DFT results

cubic sodium lead iodide (NaPbI$_3$) in No. 221 by PET-OMAD-S (machine-learned potential) -> formation enthalpy -0.8 eV per atom
InGaAl₂O₆ in #8, +3% biaxial strain parallel to (010) by DFT-PBEsol -> longest Ga–X distance (X = first-shell neighbor) 1.901 Å, (010) out-of-plane strain -1.540 %
tetragonal sodium lanthanum tin oxide (NaLaSn$_2$O$_6$) in No. 123 by DFT-PBE -> electron band mass 0.20 m_e
trigonal Pb$_6$S$_3$SeTe$_2$ in No. 156 by PET-OMat-S (machine-learned potential) (remark: doubtful: it relaxed to a cell whose proportions differ from the given one's by over 8%; without LO-TO splitting) -> maximum zone-center phonon frequency (no LO-TO splitting) 230 1/cm